Calculated properties

With BEEF-vdW on rev-vdW-DF2 geometries, we obtain for an ordered monolayer of the phosphonic acid C4H11O3P (R-PO(OH)2 → RPO3H* + ½ H2, R = butyl) on clean copper (100) surface (remark: not checked against measurements; a small difference, which magnifies errors; at one density or more, a proton has passed between the heads, so the equation gives their average form) an incremental reaction energy per added molecule (4.51 → 5.26 nm⁻², negative if exothermic) of -1.0 eV.

Calculations on an ordered monolayer of the phosphonic acid C10H6F17O3P (R-PO(OH)2 → RPO3* + H2, R = 1H,1H,2H,2H-perfluorodecyl) on bare TiN(100) with rev-vdW-DF2 (remark: not checked against measurements; a small difference, which magnifies errors) yield an incremental reaction energy per added molecule (2.80 → 3.20 nm⁻², negative if exothermic) of -3.6 eV and an incremental reaction energy per added molecule (3.20 → 3.74 nm⁻², negative if exothermic) of -2.6 eV.

Calculations on an ordered monolayer of the phosphonic acid C8H19O3P (R-PO(OH)2 → RPO3H* + H*, R = octyl, H* on a surface anion) on bare (-111)-oriented monoclinic HfO2 surface with BEEF-vdW on rev-vdW-DF2 geometries (remark: not checked against measurements; a small difference, which magnifies errors; at one density or more, a proton has passed between the heads, so the equation gives their average form; at one density or more, protons moved, so the layer isn't quite the equation's product) yield an incremental reaction energy per added molecule (2.29 → 4.58 nm⁻², negative if exothermic) of -1.5 eV.

Calculations on an ordered monolayer of the aminosilane C8H21NSi (O-H* + R-SiMe2(NMe2) → O-SiMe2R* + HNMe2, R = butyl) on hydroxylated α-Al2O3(0001), with 15.3 bridging OH per nm² with rev-vdW-DF2 (remark: not checked against measurements; a small difference, which magnifies errors) yield an incremental reaction energy per added molecule (2.04 → 2.56 nm⁻², negative if exothermic) of -0.7 eV and an incremental reaction energy per added molecule (2.56 → 3.41 nm⁻², negative if exothermic) of 2.9 eV.

With HSE06-D3(BJ)//r2SCAN+rVV10, we obtain for an inhibitor layer of trimethoxy(phenyl)silane (bound by SiPh(OMe)3 + H* → SiC8H11O2* + CH4O) on non-crystalline SiO2 with 4.1 surface OH groups per square nanometer (A = 1.45 nm² per cell) (remark: r2SCAN+rVV10 missed its lab check on layers' densities and losses; one patch of a glass that a learned potential made; the slab has a lower form; this layer may not form) a mean reaction energy of the molecules added between 0 and 0.7 per nm² of -1.12 eV, a mean reaction energy of the molecules added between 0.7 and 1.4 per nm² of -0.81 eV, a mean reaction energy of the molecules added between 1.4 and 2.1 per nm² of -0.80 eV and a mean reaction energy of the molecules added between 2.1 and 2.8 per nm² of -0.24 eV.

With BEEF-vdW on rev-vdW-DF2 geometries, we obtain for an ordered monolayer of the alcohol C12H26O (R-OH → RO* + ½ H2, R = dodecyl) on bare Mo(110) (remark: not checked against measurements; a small difference, which magnifies errors) an incremental reaction energy per added molecule (3.58 → 4.09 nm⁻², negative if exothermic) of -2.0 eV and an incremental reaction energy per added molecule (4.09 → 4.77 nm⁻², negative if exothermic) of -1.7 eV.

Calculations on an inhibitor layer of FC6H4NH2 (bound by FC6H4NH2 → C6H5NF* + ½ H2) on pristine Ru(0001) (A = 1.57 nm² per cell) with RPBE//r2SCAN+rVV10 (remark: r2SCAN+rVV10 missed its lab check on layers' densities and losses) yield a mean reaction energy of the molecules added between 0 and 0.6 per nm² of -0.25 eV, a mean reaction energy of the molecules added between 0.6 and 1.3 per nm² of -0.06 eV, a mean reaction energy of the molecules added between 1.3 and 1.9 per nm² of 0.17 eV, a mean reaction energy of the molecules added between 1.9 and 2.5 per nm² of 0.63 eV and a mean reaction energy of the molecules added between 2.5 and 3.2 per nm² of 1.61 eV.